Calculated properties

When Al$_{2}$CoLi$_{2}$Si (P-3m1) is calculated with r²SCAN, the magnetic moment per atom is 0.00 μB per atom.
When VLi$_{5}$O$_{2}$F$_{4}$ (P31m) is calculated with r2SCAN+U, the magnetic moment per atom is 0.00 μB per atom.
We ran r²SCAN on OsV$_{2}$Li (F-43m) and found that its magnetic moment per atom is 0.40 μB per atom.
When In$_{2}$HgMg$_{2}$ (I4/mmm) is calculated with r2SCAN+rVV10, the magnetic moment per atom is 0.00 μB per atom.
When K$_{2}$Si$_{4}$O$_{9}$ (C2) is calculated with r²SCAN, the magnetic moment per atom is 0.00 μB per atom.
We ran rev-vdW-DF2 on LiAu2Br4 (P-42m) and found that its magnetic moment per atom is 0.00 μB per atom.
When Be$_{2}$Ti$_{3}$ScSi$_{4}$ (Cm) is calculated with GGA-PBEsol, the magnetic moment per atom is 0.00 μB per atom.
We ran r2SCAN+rVV10 on AlHgAu$_{7}$Cu$_{2}$O$_{2}$ (P3m1) and found that its magnetic moment per atom is 0.00 μB per atom.
When TiZr$_{5}$Te$_{2}$ (C2) is calculated with r²SCAN, the magnetic moment per atom is 0.00 μB per atom.
We ran r2SCAN+rVV10 on Sn$_{2}$Sr (Cmcm) and found that its magnetic moment per atom is 0.00 μB per atom.
We ran r²SCAN on ReTa$_{2}$Ti (Fm-3m) and found that its magnetic moment per atom is 0.00 μB per atom.
When TiSBr (Pmmn) is calculated with rev-vdW-DF2, the magnetic moment per atom is 0.00 μB per atom.